{"compound": "gas-phase reaction Cu(acac)(thf) → Cu(acac) + THF", "system": "acac: acetylacetonato, thf: tetrahydrofuran", "method": "a collision-limit estimate on PBE0-D3(BJ)", "remark": "not checked against measurements", "upper limit of log10 k∞ (k∞ in s⁻¹) at 200 °C": 9.2, "upper limit of log10 k∞ (k∞ in s⁻¹) at 300 °C": 10.8, "upper limit of log10 k∞ (k∞ in s⁻¹) at 400 °C": 11.8}
{"compound": "gas-phase reaction GeCl3Br → GeCl3 + Br", "method": "a collision-limit estimate on PBE0-D3(BJ)", "remark": "not checked against measurements", "upper limit of log10 k∞ (k∞ in s⁻¹) at 200 °C": -16.5, "upper limit of log10 k∞ (k∞ in s⁻¹) at 300 °C": -10.7, "upper limit of log10 k∞ (k∞ in s⁻¹) at 400 °C": -6.6}
{"compound": "gas-phase reaction GaH2Cl → GaHCl + H", "method": "a collision-limit estimate on ωB97M(2)//PBE0-D3(BJ)", "remark": "not checked against measurements", "upper limit of log10 k∞ (k∞ in s⁻¹) at 200 °C": -19.5, "upper limit of log10 k∞ (k∞ in s⁻¹) at 300 °C": -13.1, "upper limit of log10 k∞ (k∞ in s⁻¹) at 400 °C": -8.7}
{"compound": "gas-phase reaction ZnMe(CH2tBu) → ZnMe + CH2tBu", "method": "a collision-limit estimate on r²SCAN-D4//PBE0-D3(BJ)", "remark": "not checked against measurements", "upper limit of log10 k∞ (k∞ in s⁻¹) at 200 °C": -11.1, "upper limit of log10 k∞ (k∞ in s⁻¹) at 300 °C": -5.9, "upper limit of log10 k∞ (k∞ in s⁻¹) at 400 °C": -2.1}
{"compound": "the gas-phase reaction HfCl3(SH) → HfCl3 + SH", "method": "a collision-limit estimate on PBE0-D3(BJ)", "remark": "not checked against measurements", "upper limit of log10 k∞ (k∞ in s⁻¹) at 200 °C": -25.5, "upper limit of log10 k∞ (k∞ in s⁻¹) at 300 °C": -18.1, "upper limit of log10 k∞ (k∞ in s⁻¹) at 400 °C": -12.9}
{"compound": "gas-phase reaction [AgCl]2 → 2 AgCl", "method": "a collision-limit estimate on CCSD(T)//PBE0-D3(BJ)", "remark": "not checked against measurements", "upper limit of log10 k∞ (k∞ in s⁻¹) at 200 °C": -3.1, "upper limit of log10 k∞ (k∞ in s⁻¹) at 300 °C": 0.3, "upper limit of log10 k∞ (k∞ in s⁻¹) at 400 °C": 2.7}
{"compound": "gas-phase reaction P(vinyl)3 → P(vinyl)2 + vinyl", "method": "a collision-limit estimate on ωB97M-V//PBE0-D3(BJ)", "remark": "not checked against measurements", "upper limit of log10 k∞ (k∞ in s⁻¹) at 200 °C": -14.9, "upper limit of log10 k∞ (k∞ in s⁻¹) at 300 °C": -8.9, "upper limit of log10 k∞ (k∞ in s⁻¹) at 400 °C": -4.7}
{"compound": "the gas-phase reaction SiH(OMe)3 → SiH(OMe)2 + OMe", "method": "a collision-limit estimate on r²SCAN-D4//PBE0-D3(BJ)", "remark": "not checked against measurements", "upper limit of log10 k∞ (k∞ in s⁻¹) at 200 °C": -32.7, "upper limit of log10 k∞ (k∞ in s⁻¹) at 300 °C": -23.6, "upper limit of log10 k∞ (k∞ in s⁻¹) at 400 °C": -17.2}
{"compound": "gas-phase reaction V(OiPr)4 → V(OiPr)3 + OiPr", "method": "a collision-limit estimate on r²SCAN-D4//PBE0-D3(BJ)", "remark": "not checked against measurements", "upper limit of log10 k∞ (k∞ in s⁻¹) at 200 °C": -19.5, "upper limit of log10 k∞ (k∞ in s⁻¹) at 300 °C": -12.4, "upper limit of log10 k∞ (k∞ in s⁻¹) at 400 °C": -7.4}
{"compound": "gas-phase reaction GeH2(NMe2)2 → GeH(NMe2)2 + H", "method": "a collision-limit estimate on PBE0-D3(BJ)", "remark": "not checked against measurements", "upper limit of log10 k∞ (k∞ in s⁻¹) at 200 °C": -18.2, "upper limit of log10 k∞ (k∞ in s⁻¹) at 300 °C": -12.0, "upper limit of log10 k∞ (k∞ in s⁻¹) at 400 °C": -7.6}
{"compound": "the gas-phase reaction PdI2 → PdI + I", "method": "a collision-limit estimate on CCSD(T)//PBE0-D3(BJ)", "remark": "not checked against measurements", "upper limit of log10 k∞ (k∞ in s⁻¹) at 200 °C": -4.4, "upper limit of log10 k∞ (k∞ in s⁻¹) at 300 °C": -0.8, "upper limit of log10 k∞ (k∞ in s⁻¹) at 400 °C": 1.6}
{"compound": "the gas-phase reaction Ir(guan)3 → Ir(guan)2 + guan", "system": "guan: N,N'-diisopropyl-2-dimethylamidoguanidinato", "method": "a collision-limit estimate on r²SCAN-D4//PBE0-D3(BJ)", "remark": "not checked against measurements", "upper limit of log10 k∞ (k∞ in s⁻¹) at 200 °C": -4.3, "upper limit of log10 k∞ (k∞ in s⁻¹) at 300 °C": 0.5, "upper limit of log10 k∞ (k∞ in s⁻¹) at 400 °C": 3.9}
{"compound": "the gas-phase reaction As(OH)2 → As(OH) + OH", "method": "a collision-limit estimate on r²SCAN-D4//PBE0-D3(BJ)", "remark": "not checked against measurements", "upper limit of log10 k∞ (k∞ in s⁻¹) at 200 °C": -20.9, "upper limit of log10 k∞ (k∞ in s⁻¹) at 300 °C": -14.4, "upper limit of log10 k∞ (k∞ in s⁻¹) at 400 °C": -9.8}
{"compound": "gas-phase reaction Al(NH2)(NMe2)2 → Al(NH2)(NMe2) + NMe2", "method": "a collision-limit estimate on PBE0-D3(BJ)", "remark": "not checked against measurements", "upper limit of log10 k∞ (k∞ in s⁻¹) at 200 °C": -19.7, "upper limit of log10 k∞ (k∞ in s⁻¹) at 300 °C": -12.8, "upper limit of log10 k∞ (k∞ in s⁻¹) at 400 °C": -7.9}
{"compound": "gas-phase reaction CoCl(CO)4 → CoCl(CO)3 + CO", "method": "a collision-limit estimate on ωB97M-V//PBE0-D3(BJ)", "remark": "not checked against measurements; unsure, as CCSD(T) disagrees; a ground state's spin is unsure; at the collision or kT/h limit", "upper limit of log10 k∞ (k∞ in s⁻¹) at 200 °C": 13.0, "upper limit of log10 k∞ (k∞ in s⁻¹) at 300 °C": 13.1, "upper limit of log10 k∞ (k∞ in s⁻¹) at 400 °C": 13.1}
{"compound": "gas-phase reaction SnMe3(nBu) → SnMe3 + nBu", "method": "a collision-limit estimate on PBE0-D3(BJ)", "remark": "not checked against measurements", "upper limit of log10 k∞ (k∞ in s⁻¹) at 200 °C": -9.6, "upper limit of log10 k∞ (k∞ in s⁻¹) at 300 °C": -4.5, "upper limit of log10 k∞ (k∞ in s⁻¹) at 400 °C": -0.8}
{"compound": "gas-phase reaction Ti(NMe2)3(StBu) → Ti(NMe2)3 + StBu", "method": "a collision-limit estimate on ωB97M-V//PBE0-D3(BJ)", "remark": "not checked against measurements; unsure, as CCSD(T) disagrees", "upper limit of log10 k∞ (k∞ in s⁻¹) at 200 °C": -15.4, "upper limit of log10 k∞ (k∞ in s⁻¹) at 300 °C": -9.2, "upper limit of log10 k∞ (k∞ in s⁻¹) at 400 °C": -4.9}
{"compound": "gas-phase reaction AlCl2(OSiH3) → AlCl2 + OSiH3", "method": "a collision-limit estimate on PBE0-D3(BJ)", "remark": "not checked against measurements", "upper limit of log10 k∞ (k∞ in s⁻¹) at 200 °C": -39.6, "upper limit of log10 k∞ (k∞ in s⁻¹) at 300 °C": -29.5, "upper limit of log10 k∞ (k∞ in s⁻¹) at 400 °C": -22.4}
{"compound": "gas-phase reaction BiMe2(OiPr) → BiMe2 + OiPr", "method": "a collision-limit estimate on CCSD(T)//PBE0-D3(BJ)", "remark": "not checked against measurements", "upper limit of log10 k∞ (k∞ in s⁻¹) at 200 °C": -10.2, "upper limit of log10 k∞ (k∞ in s⁻¹) at 300 °C": -5.1, "upper limit of log10 k∞ (k∞ in s⁻¹) at 400 °C": -1.5}
{"compound": "gas-phase reaction ScCl2(OEt) → ScCl2 + OEt", "method": "a collision-limit estimate on CCSD(T)//PBE0-D3(BJ)", "remark": "not checked against measurements", "upper limit of log10 k∞ (k∞ in s⁻¹) at 200 °C": -37.3, "upper limit of log10 k∞ (k∞ in s⁻¹) at 300 °C": -27.5, "upper limit of log10 k∞ (k∞ in s⁻¹) at 400 °C": -20.6}
{"compound": "gas-phase reaction IrCp(CO)(PMe3) → IrCp(PMe3) + CO", "method": "a collision-limit estimate on ωB97M-V//PBE0-D3(BJ)", "remark": "not checked against measurements", "upper limit of log10 k∞ (k∞ in s⁻¹) at 200 °C": -13.1, "upper limit of log10 k∞ (k∞ in s⁻¹) at 300 °C": -7.6, "upper limit of log10 k∞ (k∞ in s⁻¹) at 400 °C": -3.7}
{"compound": "gas-phase reaction Rh(Me-amd)(cod) → Rh(cod) + Me-amd", "system": "Me-amd: N,N'-dimethylacetamidinato, cod: 1,5-cyclooctadiene", "method": "a collision-limit estimate on r²SCAN-D4//PBE0-D3(BJ)", "remark": "not checked against measurements", "upper limit of log10 k∞ (k∞ in s⁻¹) at 200 °C": -20.2, "upper limit of log10 k∞ (k∞ in s⁻¹) at 300 °C": -13.0, "upper limit of log10 k∞ (k∞ in s⁻¹) at 400 °C": -8.0}
{"compound": "gas-phase reaction GeCl2 → GeCl + Cl", "method": "a collision-limit estimate on PBE0-D3(BJ)", "remark": "not checked against measurements", "upper limit of log10 k∞ (k∞ in s⁻¹) at 200 °C": -27.8, "upper limit of log10 k∞ (k∞ in s⁻¹) at 300 °C": -20.2, "upper limit of log10 k∞ (k∞ in s⁻¹) at 400 °C": -14.8}
{"compound": "the gas-phase reaction MoCl3(OiPr)2 → MoCl3(OiPr) + OiPr", "method": "a collision-limit estimate on PBE0-D3(BJ)", "remark": "not checked against measurements", "upper limit of log10 k∞ (k∞ in s⁻¹) at 200 °C": -7.7, "upper limit of log10 k∞ (k∞ in s⁻¹) at 300 °C": -2.8, "upper limit of log10 k∞ (k∞ in s⁻¹) at 400 °C": 0.6}
{"compound": "gas-phase reaction BMe2(tBu) → BMe2 + tBu", "method": "a collision-limit estimate on CCSD(T)//PBE0-D3(BJ)", "remark": "not checked against measurements", "upper limit of log10 k∞ (k∞ in s⁻¹) at 200 °C": -23.2, "upper limit of log10 k∞ (k∞ in s⁻¹) at 300 °C": -15.6, "upper limit of log10 k∞ (k∞ in s⁻¹) at 400 °C": -10.3}
{"compound": "gas-phase reaction TiCp2(OtBu)2 → TiCp2(OtBu) + OtBu", "method": "a collision-limit estimate on ωB97M-V//PBE0-D3(BJ)", "remark": "not checked against measurements", "upper limit of log10 k∞ (k∞ in s⁻¹) at 200 °C": -6.9, "upper limit of log10 k∞ (k∞ in s⁻¹) at 300 °C": -2.1, "upper limit of log10 k∞ (k∞ in s⁻¹) at 400 °C": 1.2}
{"compound": "gas-phase reaction ZnMe2(py) → ZnMe2 + pyridine", "system": "py: pyridine", "method": "a collision-limit estimate on PBE0-D3(BJ)", "remark": "not checked against measurements; at the collision or kT/h limit", "upper limit of log10 k∞ (k∞ in s⁻¹) at 200 °C": 13.0}
{"compound": "gas-phase reaction Hf(NH2)3(NMe2) → Hf(NH2)2(NMe2) + NH2", "method": "a collision-limit estimate on ωB97M(2)//PBE0-D3(BJ)", "remark": "not checked against measurements; a structure keeps a stray imaginary mode", "upper limit of log10 k∞ (k∞ in s⁻¹) at 200 °C": -30.7, "upper limit of log10 k∞ (k∞ in s⁻¹) at 300 °C": -22.2, "upper limit of log10 k∞ (k∞ in s⁻¹) at 400 °C": -16.3}
{"compound": "gas-phase reaction [Ga(OSiMe3)3]2 → 2 Ga(OSiMe3)3", "method": "a collision-limit estimate on PBE0-D3(BJ)", "remark": "not checked against measurements", "upper limit of log10 k∞ (k∞ in s⁻¹) at 200 °C": -5.2, "upper limit of log10 k∞ (k∞ in s⁻¹) at 300 °C": -0.5, "upper limit of log10 k∞ (k∞ in s⁻¹) at 400 °C": 2.9}
{"compound": "the gas-phase reaction Si(NH2)2(NMe2)2 → Si(NH2)(NMe2)2 + NH2", "method": "a collision-limit estimate on r²SCAN-D4//PBE0-D3(BJ)", "remark": "not checked against measurements", "upper limit of log10 k∞ (k∞ in s⁻¹) at 200 °C": -27.9, "upper limit of log10 k∞ (k∞ in s⁻¹) at 300 °C": -19.5, "upper limit of log10 k∞ (k∞ in s⁻¹) at 400 °C": -13.7}
{"compound": "gas-phase reaction NHBr2 → NHBr + Br", "method": "a collision-limit estimate on r²SCAN-D4//PBE0-D3(BJ)", "remark": "not checked against measurements", "upper limit of log10 k∞ (k∞ in s⁻¹) at 200 °C": -0.2, "upper limit of log10 k∞ (k∞ in s⁻¹) at 300 °C": 2.7, "upper limit of log10 k∞ (k∞ in s⁻¹) at 400 °C": 4.7}
{"compound": "gas-phase reaction SiH2(NHMe2) → SiH2 + HNMe2", "method": "a collision-limit estimate on PBE0-D3(BJ)", "remark": "not checked against measurements", "upper limit of log10 k∞ (k∞ in s⁻¹) at 200 °C": 1.4, "upper limit of log10 k∞ (k∞ in s⁻¹) at 300 °C": 4.3, "upper limit of log10 k∞ (k∞ in s⁻¹) at 400 °C": 6.3}